Simulation summary

ordered InTe0.25Se0.5S0.25 (space group P3m1)
functional: PBE+D3(BJ)
theoretical energy separation between the highest filled and lowest empty states: 0.170 eV

KLiSnN2 (space group P-4m2), Sn-site In, 16.7% In substitution
functional: B3LYP
theoretical energy separation between the highest filled and lowest empty states: 0.936 eV
total spin moment per cell: 1 μB
max. atomic spin moment ms: 0.167 μB